compound & space group & measured & method & ΔH$_f$ [eV atom⁻¹] \\
\hline
K$_2$CsP & Fm$\bar{3}$m & - & r²SCAN & -0.32 \\
PCl$_4$Br & Cm & - & r2SCAN+D4 & -0.59 \\
ZrSc$_2$S$_5$ & C2/m & - & r2SCAN+D3 & -2.04 \\
MoMnO$_3$F$_3$ & P1 & - & r2SCAN+U & -2.34 \\
Pb$_2$AgPt$_2$Y$_2$ & P$\bar{4}$m2 & - & r²SCAN & -0.76 \\
FeTi$_3$B$_5$ & Cmcm & - & r²SCAN & -0.95 \\
Rb2ThF6 & P-62m & - & r2SCAN+rVV10 & -3.92 \\
Co$_4$FeTiGe$_2$ & P4/mmm & - & r²SCAN & -0.34 \\
BeCuGeO$_4$ & Pccm & - & r²SCAN & -1.75 \\
BaSmCuFeO5 & P4mm & - & r2SCAN+U & -2.47 \\
K2Al2Ti3O10 & C2/m & - & r2SCAN+rVV10 & -3.10 \\
rocksalt YSb & - & formation enthalpy -53 kcal/mol, or -1.15 eV/atom (NaCl type) & PBE & -1.18 \\
NaRb$_3$O$_2$ & Ibam & - & PBE & -0.94 \\
BaWIr5B2 & P4/mmm & - & PBE & -0.39 \\
Mg2RuPt & Fm-3m & - & r²SCAN & -0.35 \\
Fe$_2$MnO$_4$ & Cmcm & Fe2MnO4 (spinel, Fd-3m): formation enthalpy -292.8 kcal/mol (298 K, galvanic cell EMF) & r2SCAN+U+rVV10 & -1.76 \\